r2SCAN run on VMnAs (space group P4/nmm) finished: percent a-axis strain at 1% volumetric strain = 0.38, Δc/c0 in percent at a ΔV/V0 of 1% = 0.24
r²SCAN+U+rVV10 and r²SCAN+U run on C4H14N2O10Te2V2 (space group P-1) finished: electron Fröhlich parameter αe = 7.19, αh = 6.58, mean polar LO phonon energy = 56 meV